compound & symmetry & theory & smallest HSE06 direct gap between the first and second conduction bands near the band edge (up to 5 eV) [eV] \\
\hline
TaRhGe & F-43m & DFT-HSE06 & 0.42 \\
chalcopyrite BeGeP$_2$ & - & DFT-HSE06 & 0.00 \\